| crystal | space group | system | theory | result |
|---|---|---|---|---|
| HfZrPd4In2 | P-6m2 | - | vdW-DF3-opt1 | density of states within about 0.4 eV of the Fermi energy 0.612 states/eV per atom |
| SrAlSi2 | P-3m1 | Sn substituting for Al, 5.56% Sn | DFT (PBEsol) | density of states within about 0.4 eV of the Fermi energy 0.236 states/eV per atom |
| double perovskite LiLa2ReO6 | - | neutral oxygen vacancy (site 2 of 3), 40-atom supercell | DFT (PBEsol) | density of states within about 0.4 eV of the Fermi energy 0.352 states/eV per atom; spin polarization near the Fermi level 69.43 %; total spin magnetic moment of the cell 9.993 μB; largest single-site spin moment (m_max) 1.224 μB |
| Ti | P6/mmm | Pd substituting for Ti (11-fold site), 1 in 36 | DFT (PBEsol) | density of states within about 0.4 eV of the Fermi energy 1.210 states/eV per atom |